KAg2AsO4 in I-42m; AFQMC on cohesion (against r2SCAN); correction by AFQMC to the cohesive energy 0.03 eV per atom
Ag2Se (silver selenide) in Cmcm; AFQMC on cohesion (against r2SCAN); correction by AFQMC to the cohesive energy -0.06 eV per atom
cristobalite-type phosphorus oxynitride in I212121; AFQMC on cohesion (against r2SCAN); correction by AFQMC to the cohesive energy -0.02 eV per atom
Cs3InH6 in R-3m; AFQMC on cohesion (against r2SCAN); correction by AFQMC to the cohesive energy 0.01 eV per atom
CuBeAs in F-43m; AFQMC on cohesion (against r2SCAN); correction by AFQMC to the cohesive energy -0.14 eV per atom
Ca2NF (calcium nitride fluoride) in R-3m; AFQMC on cohesion (against r2SCAN); correction by AFQMC to the cohesive energy -0.22 eV per atom
LiB2O2N in I-4m2; AFQMC on cohesion (against r2SCAN); correction by AFQMC to the cohesive energy -0.03 eV per atom
CsRbO in P21/m; AFQMC on cohesion (against r2SCAN+rVV10); correction by AFQMC to the cohesive energy -0.11 eV per atom
(NH4)2NaAlF6 in Fm-3m; AFQMC on cohesion (against r2SCAN); correction by AFQMC to the cohesive energy 0.03 eV per atom
SrGeTeO6 in P312; AFQMC on cohesion (against r2SCAN); correction by AFQMC to the cohesive energy -0.03 eV per atom
Li3As (lithium arsenide) in P63/mmc; AFQMC on cohesion (against r2SCAN); correction by AFQMC to the cohesive energy 0.07 eV per atom
CsRb3O2 in P-4m2; AFQMC on cohesion (against r2SCAN+rVV10); correction by AFQMC to the cohesive energy -0.11 eV per atom
CsInH4 in I-42m; AFQMC on cohesion (against r2SCAN); correction by AFQMC to the cohesive energy 0.04 eV per atom
Cs3As (cesium arsenide) in Cmcm; AFQMC on cohesion (against r2SCAN); correction by AFQMC to the cohesive energy 0.03 eV per atom
Ba2Pb(BO3)2 in C2/m; AFQMC on cohesion (against r2SCAN); correction by AFQMC to the cohesive energy -0.02 eV per atom
LiCuP2N4 in I-4; AFQMC on cohesion (against r2SCAN); correction by AFQMC to the cohesive energy 0.03 eV per atom